{"formula": "Na2Hf(OH)6", "sg": "R-3, #148", "xc": "r²SCAN+rVV10", "nearest neighbours (O–H) [Å]": 0.96, "nearest neighbours (Hf–O) [Å]": 2.09, "nearest neighbours (Na–O) [Å]": 2.38}
{"formula": "Y2Ir2Cu", "sg": "Immm, #71", "xc": "PBEsol+SOC", "superconducting temperature at other mu star (0.10) [K]": 1.8, "superconducting temperature at other mu star (0.16) [K]": 0.59}
{"formula": "CaB6", "sg": "Pm-3m", "case": "electrons", "xc": "HSE06+SOC", "Seebeck coefficient at 600 K (doping 1e+18 per cm³) [μV/K]": -149, "Seebeck coefficient at 600 K (doping 1e+19 per cm³) [μV/K]": -303, "Seebeck coefficient at 600 K (doping 1e+20 per cm³) [μV/K]": -139}
{"formula": "Cu2CdGeSeS3", "sg": "Cm, #8", "xc": "r²SCAN+SOC", "remark": "The undoped crystal's own electrons and holes change the coefficient by 10 μV/K or more up to 10¹⁸ per cm³ at 600 K and up to 10¹⁹ at 900 K, and the second set's often at heavier doping and lower temperature too. Those values, of which some even have their sign reversed, hang on the gap, and on giving electrons and holes the same relaxation time. r2SCAN usually makes a gap too narrow. HSE06 gives these bands a gap of 1.40 eV", "undoped conductivity over relaxation time (600 K) [×10¹⁸ per Ω m s]": 0.016, "undoped conductivity over relaxation time (900 K) [×10¹⁸ per Ω m s]": 0.21}
{"formula": "Sn2SeS", "sg": "P21/m", "xc": "r²SCAN and r²SCAN+rVV10", "static dielectric constant": 29.3}
{"formula": "HgCdO2", "sg": "C2/m", "xc": "r2SCAN", "static dielectric constant": 8.7}
{"formula": "B-type erbium monosilicate", "case": "for T = 600 K", "xc": "r2SCAN", "frequency below which heat is carried (50%) [cm-1]": 48, "frequency below which heat is carried (90%) [cm-1]": 182}
{"formula": "B20-type manganese monogermanide", "case": "for T = 600 K", "xc": "r2SCAN", "cubic forces at classical thermal displacements percent of harmonic": 29, "four phonon percent of heat carrying phonons scattering": 9, "tunnelling percent of conductivity": 13}